DFT results

Crystal & Space group & System & Theory & Remark & Highest zone-center phonon [cm-1] \\
\hline
MgLiCuSnS₄ & I4̄, #82 & +1% (001) biaxial strain & SevenNet-l3i5 (machine-learned potential) & without LO-TO splitting & 353 \\
HfTaWMo & Pmmm, #47 & - & PBEsol & without LO-TO splitting & 209 \\